First-principles data

pyrite-type NiS$_2$ [Pa$\bar{3}$] by DFT-PBEsol -> a 5.520 Å; vs measured: a = 5.67 Å (pyrite type)
tetragonal PbTiO$_3$ [P4mm], In$_\text{Pb}$ defect, doped with 25% indium by DFT-r2SCAN -> a 3.837 Å, c-axis lattice parameter 4.470 Å, mean dopant–neighbour distance over the 8 closest atoms 2.589 Å, lattice volume change on a per-atom basis 0.891 %
ordered Ge$_{0.5}$Si$_{0.5}$O$_2$ [Cmmm], N$_\text{O}$ defect (next to 1 Ge and 2 Si), doped with 6.25% nitrogen and biaxially strained by +1% in the (001) plane (tetragonal {001}) by DFT-PBEsol -> a 6.145 Å, b 6.202 Å, c-axis lattice parameter 2.794 Å, mean dopant–neighbour distance over the 3 closest atoms 1.873 Å, lattice volume change on a per-atom basis 0.519 %
ordered Sn$_{0.25}$Si$_{0.625}$Ge$_{0.125}$ [P3m1] by DFT-PBE -> a 4.094 Å, c-axis lattice parameter 13.48 Å
Ti$_2$SiGeO$_8$ [Immm], Ta$_\text{Ti}$ defect, 1 of 6 replaced by DFT-PBEsol -> a 5.704 Å, b 6.360 Å, c-axis lattice parameter 6.364 Å, mean dopant–neighbour distance over the 6 closest atoms 1.968 Å, lattice volume change on a per-atom basis 1.289 %
TiSn2Se6, I substituting for Se (next to 3 Sn) in a sheet, 1 in 18 by DFT-PBEsol -> a 3.687 Å, b 19.86 Å, height difference Δz between the highest and lowest atoms 3.638 Å, mean dopant–neighbour distance over the 3 closest atoms 3.115 Å, areal strain based on area per atom 1.627 %
YHfCoNi [Pmc2$_1$] by DFT-PBE -> a 4.222 Å, b 5.143 Å, c-axis lattice parameter 6.582 Å, density 8.946 g/cm3, mean nearest-neighbor separation 2.615 Å, minimum interatomic distance 2.561 Å
CaAl2Si2 [P-3m1], Ga substituting for Si, 16.7% Ga by DFT-PBEsol -> a 4.130 Å, c-axis lattice parameter 7.085 Å, lattice volume change on a per-atom basis 1.180 %